When Fe₃CoGa(112) surface (Cm) is calculated with r2SCAN meta-GGA, the surface formation energy is 2.1 J/m². When the (110) surface of IrGe2 (Fm-3m) is calculated with r2SCAN meta-GGA, the surface formation energy is 1.0 J/m². When Be₂SnGeP₄(112) surface (I4̄) is calculated with r2SCAN meta-GGA (remark: may be polar), the surface formation energy is 1.1 J/m². When the (211) surface of RbSrCl3 (Pm-3m) is calculated with r2SCAN+rVV10 (remark: perhaps lowered by a distortion), the surface formation energy is 0.3 J/m².